First-principles data

Within DFT-r2SCAN, VCrB (Cmcm, #63) is found to have a magnitude of the Cr quadrupole coupling constant of 4.48 MHz, a highest nuclear quadrupole resonance frequency of chromium of 2.32 MHz, a principal component of the electric field gradient at the boron site of 0.09 ×10²¹ V/m², a B-site field-gradient asymmetry parameter of 0.45, a magnitude of the B quadrupole coupling constant of 0.084 MHz and a highest nuclear quadrupole resonance frequency of boron of 0.044 MHz.